Calculated properties

When an O atom (bonded to 1 In and 3 Zn; 2.80 Å from the defect) at interstitial H (charge +1; as a hydroxyl; nearest metals Ga at 2.5 Å, Zn at 2.5 Å, Zn at 2.5 Å, Zn at 2.6 Å and Ga at 3.0 Å) in amorphous InGaZnO4 is calculated with r2SCAN (remark: not checked against measurements; a learned potential made the glass; without the cell's charged background, about 0.2 eV higher per unit of positive charge; with the core hole its sign may differ), the initial-state O 1s binding energy relative to the average for oxygen in the defect-free film is 0.32 eV and the initial-state O 1s core-level binding energy shift relative to the same atom in the defect-free structure is 0.21 eV.